Simulation summary

- GaHg2Ag2AsSe6 in #8: DFT-r2SCAN volume 26.2 Å³/atom
- Ni3InSn2 in P6/mmm: DFT-r2SCAN resistivity at 300 K of a square wire 8 nm wide in r2SCAN 10.0 μΩ cm